optB88-vdW//rev-vdW-DF2 predicts that the surface reaction CH4_ads → CH3_ads + H_ads on single-crystal Mo(110) (remark: not checked against measurements) has a ΔE_rxn (species adsorbed separately) of -0.68 eV.

optB88-vdW//rev-vdW-DF2 predicts that the surface reaction RuCl2_ads → RuCl_ads + Cl_ads on single-crystal Ru(0001) (remark: this method puts whole depositions too far uphill) has a ΔE_rxn (species adsorbed separately) of -0.29 eV.